Computed values

When the Cd_In defect (site 1 of 2) in CaIn6Sn (P4/mmm) (1/24 substitution) is calculated with DFT-HSE06 (remark: doubtful), the D(E) averaged from about 0.4 eV below to about 0.4 eV above EF is 0.374 states/eV per atom.
When the In_Al defect (next to 6 Ca and 3 Mg) in CaMgAl (P-62m) (1/9 substitution) is calculated with DFT-r2SCAN, the D(E) averaged from about 0.4 eV below to about 0.4 eV above EF is 0.482 states/eV per atom.
We ran DFT-HSE06 on the v_Si (q = 0) defect (site 4 of 4) in TiNi3Si4 (Pm) (32-atom simulation cell) and found that its D(E) averaged from about 0.4 eV below to about 0.4 eV above EF is 0.340 states/eV per atom.
We ran DFT-r2SCAN on the Al_V defect in A15 V3Co (1/24 substitution) and found that its D(E) averaged from about 0.4 eV below to about 0.4 eV above EF is 0.875 states/eV per atom.
When Ba2In5Ga3 (P-4m2) is calculated with WC, the D(E) averaged from about 0.4 eV below to about 0.4 eV above EF is 0.309 states/eV per atom.
When Hf6FeIn2 (P-62m) is calculated with r²SCAN-L, the D(E) averaged from about 0.4 eV below to about 0.4 eV above EF is 1.023 states/eV per atom.
We ran DFT-PBEsol on the v_Ti (q = 0) defect (site 1 of 2) in Ti3Ta3Ge4 (C2) (30-atom simulation cell) and found that its D(E) averaged from about 0.4 eV below to about 0.4 eV above EF is 0.499 states/eV per atom.
We ran HISS on the v_Cu (q = 0) defect in CaScCu2Ga2 (P-3m1) (36-atom simulation cell) and found that its D(E) averaged from about 0.4 eV below to about 0.4 eV above EF is 0.354 states/eV per atom.
We ran DFT-HSE06 on Au3Ag2Bi3 (P6_3/mcm) and found that its D(E) averaged from about 0.4 eV below to about 0.4 eV above EF is 0.328 states/eV per atom.
When the Ta_Nb defect in ZrNbRuC (P-6m2) (1/8 substitution) is calculated with r²SCAN+SOC, the D(E) averaged from about 0.4 eV below to about 0.4 eV above EF is 0.593 states/eV per atom.
We ran r²SCAN+SOC on the Zr_Ti defect in TiBi4 (C2/c) (1/6 substitution) and found that its D(E) averaged from about 0.4 eV below to about 0.4 eV above EF is 0.678 states/eV per atom.
We ran r²SCAN+rVV10 on the Mg_Sn defect in L21 MnCo2Sn (1/8 substitution) and found that its D(E) averaged from about 0.4 eV below to about 0.4 eV above EF is 0.656 states/eV per atom, its spin polarization near the Fermi level is -6.99 %, its total magnetic moment per cell is 40.54 μ_B and its largest local spin magnetic moment μ_spin is 3.439 μ_B.
When the Pb_Ge defect in Mg3PtAl3Ge2 (P-62m) (1/6 substitution) is calculated with DFT-HSE06, the D(E) averaged from about 0.4 eV below to about 0.4 eV above EF is 0.175 states/eV per atom.
We ran DFT-r2SCAN on a neutral Pd vacancy in V2Pd (Fd-3m) (24-atom cell) and found that its D(E) averaged from about 0.4 eV below to about 0.4 eV above EF is 0.930 states/eV per atom.
When the Nb_W defect in HfWTi2O8 (P-4m2) (1/4 substitution) is calculated with DFT-HSE06, the D(E) averaged from about 0.4 eV below to about 0.4 eV above EF is 0.160 states/eV per atom.
When a neutral Ta-on-Nb antisite (next to 4 Mo and 4 Nb) in TaNb2Mo3 (Pmma) (24-atom cell) is calculated with DFT-HSE06, the D(E) averaged from about 0.4 eV below to about 0.4 eV above EF is 0.642 states/eV per atom.
When the v_Se (q = 0) defect (next to 3 Ba and 3 La) in BaLa2Se3 (P-3m1) (24-atom simulation cell) is calculated with WC, the D(E) averaged from about 0.4 eV below to about 0.4 eV above EF is 0.541 states/eV per atom.
When V13Cr3 (Amm2) is calculated with DFT-PBEsol, the D(E) averaged from about 0.4 eV below to about 0.4 eV above EF is 1.399 states/eV per atom.
When SrMg2Zn2In2 (R-3m) is calculated with DFT-HSE06, the D(E) averaged from about 0.4 eV below to about 0.4 eV above EF is 0.263 states/eV per atom.
When vanadium substituting for Nb (site 1 of 2) in columbium carbide (P6_3/mmc) (1/24 substitution) is calculated with DFT-PBEsol, the D(E) averaged from about 0.4 eV below to about 0.4 eV above EF is 0.392 states/eV per atom.
When the Cu_Rh defect in ZrRhAs (Pnma) (12.5% Cu-doped) is calculated with v2-sregTM, the D(E) averaged from about 0.4 eV below to about 0.4 eV above EF is 0.401 states/eV per atom.
When TiZr4In (P2/m) is calculated with HISS, the D(E) averaged from about 0.4 eV below to about 0.4 eV above EF is 0.775 states/eV per atom.
We ran optB88-vdW on the Pb_Bi defect in La5Cu2Bi (I4/mcm) (1/4 substitution) and found that its D(E) averaged from about 0.4 eV below to about 0.4 eV above EF is 1.210 states/eV per atom.
We ran r²SCAN+SOC on the As_Sb defect in Hf3Ti7Ga3Sb3 (P-62m) (1/6 substitution) and found that its D(E) averaged from about 0.4 eV below to about 0.4 eV above EF is 0.674 states/eV per atom.